DFT results

Nb<sub>6</sub>BiSb in Pm-3, cubic
functional: PET-OMAD-S (machine-learned potential)
shear modulus (Hill average): 74.24 GPa
Young's modulus (Hill average): 193.4 GPa
highest zone-centre vibration of the computed cell: 224.3 cm⁻¹
energy of mixing from Nb3Sb and Nb3Bi in the Pm-3n structure: 1.192 meV/atom
Poisson's ratio (Hill average): 0.302
longitudinal speed of sound in a polycrystal: 5.108 km/s

Mg<sub>2</sub>TaAlB<sub>8</sub> in P6/mmm, hexagonal
functional: SevenNet-l3i5 (machine-learned potential)
bulk modulus: 153 GPa

CaPd<sub>2</sub>Zn<sub>2</sub> in I4/mmm, tetragonal
functional: r²SCAN
resistivity from phonons at 300 K (in the basal plane): 8.778 μΩ cm
resistivity from phonons at 300 K (along c): 18.46 μΩ cm
electron-phonon coupling constant λ: 0.263
electrons' mean free path at 300 K: 14.88 nm

double perovskite Sr<sub>2</sub>AlNbO<sub>6</sub>
functional: WC
volume: 12 Å³ per atom

Cs<sub>2</sub>BaCl<sub>4</sub> in I4/mmm, tetragonal
functional: PBEsol+D3
formation energy: -2.5 eV per atom

AsPO4 in Cmcm
functional: r2SCAN+D3(BJ)
calculated band gap: 4.3 eV

NiPt3Al8 in Pm-3m
functional: r²SCAN
formation energy: -0.8 eV per atom

Sc<sub>2</sub>HfZrN<sub>2</sub>O<sub>4</sub> in C2, monoclinic
functional: rev-vdW-DF2
remark: doubtful: it includes the strain energy of another functional's geometry
formation energy: -2.9 eV per atom

Ba5SrS2Se4 in C2/m
functional: MACE-MPA-0+D3(BJ) (machine-learned potential)
volume: 34 Å³ per atom

RbCrS<sub>2</sub> in R3m, rhombohedral
functional: HSE
highest zone-centre vibration of the computed cell: 346.0 cm⁻¹
largest spin moment on one atom: 3.053 μB

TiPdAuIn in F-43m, cubic, on the lattice of TiPdCuIn
functional: GGA-PBEsol
density of states within about 0.2 eV of the Fermi level: 0.541 states/eV per atom
mean Fermi velocity: 4.322 10⁵ m/s
Drude plasma energy (mean over directions): 4.377 eV
resistivity times mean free path, ρλ (mean over directions): 12.34 10⁻¹⁶ Ω m²

Ti<sub>4</sub>LiCu in Cmmm, orthorhombic
functional: DFT-LDA
calculated band gap: 0.0 eV